| Compound | System | Functional | Remark | Result |
|---|---|---|---|---|
| amorphous-phase In2O3 | In atom (with a share of the trapped electrons; neighbours O at 2.15, 2.23, 2.26, 2.29 and 2.33 Å; nearest metal In at 3.05 Å; 2.22 Å from the defect) at an O vacancy holding one H (charge -1; as H on metal; the missing O was bonded to 4 In; nearest metals In at 1.9 Å, In at 2.2 Å, In at 2.4 Å, In at 2.4 Å and In at 3.4 Å) | r2SCAN meta-GGA | not checked against measurements; a learned potential made the glass; it may ionize in a larger cell; metals trap two of the electrons, and in HSE06 such forms are almost never as stable as charge +1; includes a lasting rearrangement of the glass; without the cell's charged background, about 0.2 eV higher per unit of positive charge; with the core hole its sign may differ | initial-state In 1s core-level binding energy shift relative to the In average in the defect-free film 0.11 eV; ΔE_B(In 1s, initial state) with respect to the same site in the defect-free cell 0.02 eV |
| α-cristobalite SiO2(101) with 4.9 Q³ silanols/nm² | surface O atom (bonded to H and Si, and to Ru of the adsorbate; level with the adsorbate-free surface's top heavy atom) beside the adsorbed product of the step O-Ru(EtCp)* + O3 → O-Ru(EtCpO3)* (earlier: Ru(EtCp)(dmpd) binds at O-H and loses dmpd as Hdmpd; dmpd = 2,4-dimethylpentadienyl), coverage 0.61 × 10¹⁴ cm⁻² | r2SCAN ΔSCF on r2SCAN+rVV10 geometries | its lab check passed, but had no case like this; the product may have lower forms | O 1s BE (vs. E_vac of the adsorbate-free surface, one-point calibration to experiment) 539.01 eV; O 1s BE shift from the substrate signal 1.04 eV; initial-state part of BE(O 1s) − BE(substrate O 1s) 0.98 eV; final-state contribution to the O 1s core-level shift relative to the substrate peak 0.06 eV |